DFT results

According to GGA-PBE, the (010) surface of GaAlB2N4 [Cm] (7.1 Å film) (remark: doubtful: it includes the strain energy of another functional's geometry) has a surface energy of 1.06 J/m2. At the PET-OMAD-S+D3(BJ) (machine-learned potential) level, a sheet of CdHgBr4 [C2/m] (2 layers) shows a cleavage energy of 0.33 J/m2. According to GGA-PBEsol, TlAlSSe (11-20) [R3m, rhombohedral] (film thickness 5.5 Å) has a mean distance to the nearest neighbour of 2.481 Å, a distance between the film's outermost nuclei of 5.470 Å and a shortest distance between two atoms of 2.262 Å. According to PBE+U, the (10-10) surface of wurtzite ZnSe [P63mc] (10.3 Å film) has an electron affinity of 3.77 eV. As measured, ZnSe (cubic, F-43m) has an electron affinity of 4.09 eV. According to HSE06@PBE, a neutral germanium antisite on the hafnium site in scheelite-type HfGeO4 (24-site supercell) has a computed widest gap near the Fermi level of 3.582 eV and a computed gap between filled and empty levels of 3.582 eV. At the r²SCAN level, a lead substitutional on silver in Ta2AgAl5 [P4/mmm, tetragonal] (site fraction 1/4) shows a lattice constant a of 3.908 Å, a lattice constant c of 8.604 Å, a mean distance from the doped site to its 12 nearest neighbours of 2.901 Å and a change in volume per atom of 1.098 %. According to LDA+U, Mn2SeSO8 [Amm2] has a mean electron effective mass of 0.52 m_e. At the GGA-PBEsol level, Nb substituting for Ir in IrO2 [Pa-3] (1 in 8) shows a lattice constant a of 4.898 Å, a mean distance from the doped site to its 6 nearest neighbours of 2.023 Å and a change in volume per atom of 1.294 %. According to GGA-PBEsol, the (010) surface of NbWMo [Fmm2] (9.0 Å film) has a density of states within about 0.2 eV of the Fermi level of 0.758 states/eV per atom. According to RPBE, the (100) surface of R-Nb2O5 [C2/m] (19.3 Å film) (remark: doubtful: it includes the strain energy of another functional's geometry) has a surface energy of 0.39 J/m2. According to rVV10, a neutral tin interstitial in Sn3PtSe8 [P-3m1, trigonal] (36-atom simulation cell, with respect to the elemental phases) has a formation energy of 0.06 eV. According to GGA-PBEsol, a neutral Ga vacancy (site 3 of 3) in In2Ga3AlP6 [P3m1] (36-atom cell, from the pure elements) (remark: doubtful) has a formation energy of 4.38 eV.